{"formula": "GePdZr", "sg": "Pnma", "xc": "r2SCAN meta-GGA", "Im ε_inter at ħω = 3 eV": 15, "Im ε_inter at ħω = 5 eV": 9.2}
{"formula": "PtAg2Zn3", "sg": "Cmmm", "xc": "r2SCAN meta-GGA", "Im ε_inter at ħω = 0.5 eV": 89, "Im ε_inter at ħω = 0.75 eV": 43, "Im ε_inter at ħω = 1 eV": 21, "Im ε_inter at ħω = 1.25 eV": 12, "Im ε_inter at ħω = 1.5 eV": 7.1, "Im ε_inter at ħω = 2 eV": 3.4}
{"formula": "Mg8PdSn2", "sg": "Immm", "xc": "r2SCAN meta-GGA", "Im ε_inter at ħω = 3 eV": 13, "Im ε_inter at ħω = 5 eV": 2.8}
{"formula": "AlNb5P2", "sg": "I4/mcm", "xc": "r2SCAN meta-GGA", "Im ε_inter at ħω = 3 eV": 15, "Im ε_inter at ħω = 5 eV": 11}
{"formula": "Ir3La2PtSi4", "sg": "P-4m2", "xc": "r2SCAN meta-GGA", "Im ε_inter at ħω = 0.5 eV": 45, "Im ε_inter at ħω = 0.75 eV": 40, "Im ε_inter at ħω = 1 eV": 36, "Im ε_inter at ħω = 1.25 eV": 31, "Im ε_inter at ħω = 1.5 eV": 27, "Im ε_inter at ħω = 2 eV": 12}
{"formula": "AsHf4Te5", "sg": "C2/m", "xc": "r2SCAN+rVV10", "Im ε_inter at ħω = 0.5 eV": 11, "Im ε_inter at ħω = 0.75 eV": 7.3, "Im ε_inter at ħω = 1 eV": 7.9, "Im ε_inter at ħω = 1.25 eV": 17, "Im ε_inter at ħω = 1.5 eV": 21, "Im ε_inter at ħω = 2 eV": 17}
{"formula": "Al3Mn4Ti", "sg": "P4/mmm", "xc": "r2SCAN meta-GGA", "Im ε_inter at ħω = 0.5 eV": 51, "Im ε_inter at ħω = 0.75 eV": 28, "Im ε_inter at ħω = 1 eV": 20, "Im ε_inter at ħω = 1.25 eV": 22, "Im ε_inter at ħω = 1.5 eV": 20, "Im ε_inter at ħω = 2 eV": 19}
{"formula": "Sb4SeY5", "sg": "Immm", "xc": "r2SCAN+rVV10", "Im ε_inter at ħω = 3 eV": 10, "Im ε_inter at ħω = 5 eV": 9.7}
{"formula": "B2Ba3Rh7", "sg": "R-3m", "xc": "r2SCAN meta-GGA", "Im ε_inter at ħω = 3 eV": 12, "Im ε_inter at ħω = 5 eV": 7.3}
{"formula": "CuGaHg2Se4", "sg": "I-42m", "xc": "r2SCAN+rVV10", "Im ε_inter at ħω = 3 eV": 5.4, "Im ε_inter at ħω = 5 eV": 7.5}
{"formula": "AsPSe2Y4", "sg": "P2/m", "xc": "r2SCAN meta-GGA", "Im ε_inter at ħω = 0.5 eV": 3.8, "Im ε_inter at ħω = 0.75 eV": 2.7, "Im ε_inter at ħω = 1 eV": 6.6, "Im ε_inter at ħω = 1.25 eV": 3.2, "Im ε_inter at ħω = 1.5 eV": 1.7, "Im ε_inter at ħω = 2 eV": 1.0}
{"formula": "GeSc2Sn", "sg": "P2_1/m", "xc": "r2SCAN meta-GGA", "Im ε_inter at ħω = 0.5 eV": 21, "Im ε_inter at ħω = 0.75 eV": 27, "Im ε_inter at ħω = 1 eV": 27, "Im ε_inter at ħω = 1.25 eV": 18, "Im ε_inter at ħω = 1.5 eV": 13, "Im ε_inter at ħω = 2 eV": 16}
{"formula": "AlScZn", "sg": "P-6m2", "xc": "r2SCAN meta-GGA", "Im ε_inter at ħω = 3 eV": 11, "Im ε_inter at ħω = 5 eV": 12}
{"formula": "FeIn2La6", "sg": "I4/mmm", "xc": "r2SCAN meta-GGA", "Im ε_inter at ħω = 0.5 eV": 56, "Im ε_inter at ħω = 0.75 eV": 46, "Im ε_inter at ħω = 1 eV": 33, "Im ε_inter at ħω = 1.25 eV": 28, "Im ε_inter at ħω = 1.5 eV": 28, "Im ε_inter at ħω = 2 eV": 21}
{"formula": "Ba2In2Sn7", "sg": "C2/m", "xc": "r2SCAN meta-GGA", "Im ε_inter at ħω = 0.5 eV": 68, "Im ε_inter at ħω = 0.75 eV": 47, "Im ε_inter at ħω = 1 eV": 41, "Im ε_inter at ħω = 1.25 eV": 36, "Im ε_inter at ħω = 1.5 eV": 30, "Im ε_inter at ħω = 2 eV": 23}
{"formula": "CoFeSi2Y", "sg": "I-4m2", "xc": "r2SCAN meta-GGA", "Im ε_inter at ħω = 0.5 eV": 34, "Im ε_inter at ħω = 0.75 eV": 32, "Im ε_inter at ħω = 1 eV": 19, "Im ε_inter at ħω = 1.25 eV": 19, "Im ε_inter at ħω = 1.5 eV": 18, "Im ε_inter at ħω = 2 eV": 12}